DFT results

| Formula | Symmetry | System | Functional | Remark | Result |
|---|---|---|---|---|---|
| otherwise clean AlAs(110) | - | reaction Al(CH3)2* → AlCH3* + CH3* (decomposition of an adsorbed fragment; the group's CH3 moves to a surface Al atom that is bonded to its site, and its Al atom bonds to a surface As atom that is two bonds from its site) at two bonded surface atoms (Al-CH3 and As-Al(CH3)2), 1.36 nm² cell | r²SCAN+rVV10 | not checked against measurements; the surface rearranged as it relaxed | reaction energy -0.07 eV; reaction energy (to the product, at the best site found) -0.15 eV |
| HfC | Fm-3m | Re on Hf's site | optB86b-vdW on r²SCAN geometries | not checked against measurements | solution energy (against bulk Re and bulk Hf) 3.13 eV |
| bare (111)-oriented rhodium surface | - | C atom (in C5H7CuO2; bonded to O and 2 C; one of 2 alike) of the adsorbed product of the step Cu(acac)2 → Cu(acac)* + acac*, coverage = 1.01/nm2 | r²SCAN ΔSCF on r²SCAN+rVV10 geometries | not checked against measurements; the product may have lower forms | core-level C 1s binding-energy shift (relative to C bonded to 4 H in gaseous CH4, after adding the adsorbate-free surface's work function) 0.24 eV; initial-state part of the C 1s shift (relative to C bonded to 4 H in gaseous CH4, after adding the adsorbate-free surface's work function) 4.50 eV; final-state (screening) part of the C 1s shift (relative to C bonded to 4 H in gaseous CH4, after adding the adsorbate-free surface's work function) -4.26 eV |
| zincblende GaP | - | V(Ga)-Si(Ga) complex, in the q = -2 charge state | r²SCAN | - | Bader charge of P (one atom 1.1 Å from the defect's centre) -0.96 e; Bader charge of P (mean over 2 atoms 2.9 Å from the defect's centre) -0.67 e; Bader charge of P (mean over 2 atoms 3.0 Å from the defect's centre) -1.03 e; Bader charge of Ga (mean over 2 atoms 3.2 Å from the defect's centre) 0.78 e; Bader charge of Ga (mean over 2 atoms 3.3 Å from the defect's centre) 0.77 e; Bader charge of P (one atom 3.8 Å from the defect's centre) -0.68 e |
| Co(CH2CHCH2)(CO)3(ads) → Co(CH2CHCH)(CO)3(ads) + H(ads) over H-precovered (15.4 per nm²) Co/Si-terminated CoSi(100) | - | surface cell area 1.56 nm² | optB88-vdW//rev-vdW-DF2 | the same calculation in rev-vdW-DF2 missed its lab check on clean surfaces' barriers | energy of the transition state relative to the gas-phase reactant 0.06 eV; energy of the transition state less that on the clean surface, both relative to the gas 1.46 eV |
| aqueous cleavage of the Si-O bond of Si(OH)3-OGe(OH)3 (a cluster model of SiGe's oxide) by HO2⁻ (keeping its O-O bond) | - | with 3 extra explicit water molecules and 1 M etchant, via an associative route | PBE0-D3(BJ)/SMD//B3LYP-D4 | this method missed its lab check | Gibbs energy barrier at 25 °C (largest rise from the reactants or any minimum reached first) 58.9 kJ/mol; log10 of the Eyring rate per bond in s⁻¹ (25 °C, 1 mol/L of etchant) 2.5 |
| ordered Hf0.5Zr0.5O2 | Pc | Sc(Hf)-C(O) complex, polar orthorhombic phase, Hf and Zr in alternate (001) planes, charge +2, spin 1/2, on the O site with 1 Hf and 2 Zr at a mean 2.11 Å, about C1 symmetry, nucleus: O with 1 C at 1.36 Å, 1 Sc at 2.17 Å, 1 Hf at 2.21 Å and 1 Zr at 2.60 Å, 1.36 Å from the atom with the most spin | r²SCAN on HSE06 geometries | in a test radical the isotropic part was over 25% off the all-electron value | isotropic ¹⁷O hyperfine coupling a -22.1 MHz; axial ¹⁷O hyperfine coupling b (A∥ = a + 2b) -17.9 MHz |
| bixbyite In2O3 | Ia-3 | Ba on In's site, S6-symmetric In site, charge -1 | HSE | - | distance from Ba to O (the 3 nearest O) 2.50 Å; distance from Ba to O (the 4th to 6th nearest O) 2.58 Å |
| NbAl3 | I4/mmm | vacancy-mediated Sc diffusion, Al-site substitutional–vacancy pair, vacancy also on the Al site | RPBE on r²SCAN geometries | not checked against measurements; activation energies built on it missed their lab check | migration barrier (within the (001) plane) 1.15 eV; upper bound on the migration barrier (in all three dimensions) 1.60 eV; top of the highest hop in which the guest moves (above the lowest guest-vacancy pair) 0.28 eV |
| Ni in place of Al at the Σ = 3 (112) symmetric tilt grain boundary (tilt axis [1-10]) in L1_2 Al3Sc | - | area per solute atom of 1.64 nm² | RPBE | not checked against measurements; the cut leaves faces that lie above the crystal's plain ones | Rice-Wang change in the work of separation per solute atom (negative if embrittling) (solute left where the cleavage finds it) 0.56 eV |
| a shorted capacitor of polar (Pca21) Hf0.5Zr0.5O2 (001) between Si-ended CoSi2(001) electrodes | - | 8 cation planes thick, ordered alloy, fluorite-type CoSi2 strained to fit the film, abrupt single-domain model, polarization counted from cubic fluorite, with 1/2 O removed for each outermost cation at its top interface, polarized toward the top interface | r²SCAN+rVV10 | the same calculation in HSE06 missed its lab check; the electrode is strained by up to 5.1% | electron barrier (interface that the polarization points away from) 1.50 eV; electron barrier (interface that the polarization points toward) 1.30 eV; hole barrier (interface that the polarization points away from) 3.08 eV; hole barrier (interface that the polarization points toward) 3.28 eV |
| clean (10-10)-oriented AlN surface | - | Ti atom (in C6H18N3Ti; bonded to 3 N, and to 2 N of the surface) of the adsorbed product of the step Ti(NMe2)4 → Ti(NMe2)3* + NMe2*, coverage = 1.08/nm2 | r²SCAN+rVV10 | the product may have lower forms | shortest bond length Ti-N 1.93 Å; longest bond length Ti-N 2.28 Å; shortest bond length Ti-N (to the surface) 2.02 Å; longest bond length Ti-N (to the surface) 2.05 Å; height above the adsorbate-free surface's top heavy atom 1.6 Å |
| β-Si3N4(0001) with 6.0 OH and 6.0 NH per nm² | - | band of the bend of OH bonded to Si (one mode per cell) at the reacting site after the step O-H* + SiMe3(NMe2) → O-SiMe3* + HNMe2, 1.5 nm² cell | r²SCAN+rVV10 | such values missed their lab check in r2SCAN+rVV10; the product may have lower forms | harmonic wavenumber 1018 cm-1; harmonic wavenumber with D in place of H 778 cm-1 |
| AlInSe2Te in a single α-In2Se3-type layer with bottom-up stacking Se, Al, Te, In, Se | - | vs. polar structure (tetrahedral metal below), oppositely polarized structure, lattice relaxed separately | LDA | not checked against measurements; rough, as the gap is nearly or fully closed; the gap closes away from the polar form, so it's sensitive to the k-mesh; the polar form is unstable | energy relative to the polar form -159.03 meV per 5-atom cell |
| the reaction HfCpCl2* → HfCpCl* + Cl* on Si-terminated HfSi(210) (axes b < c < a) | - | - | harmonic transition-state theory on RPBE//rev-vdW-DF2 | - | log10 of the forward rate constant in s⁻¹ (200 °C) 4.7; log10 of the forward rate constant in s⁻¹ (300 °C) 6.0; log10 of the forward rate constant in s⁻¹ (400 °C) 7.0 |
| InP | F-43m | Te on P's site at the P core of the 90° Shockley partial, Burgers vector 1/6⟨112⟩, line along ⟨110⟩, glide plane (111), core structure: glide set, with the double-period reconstruction, one defect per 16.7 Å of line | HSE06 on r²SCAN geometries | the same calculation in r2SCAN missed its lab check in Si; only the best place tried, as it's hardly bound or is repelled; includes the potential of a charged line, which depends on the cell | binding energy to the dislocation (positive if they attract, charge +1) -0.01 eV |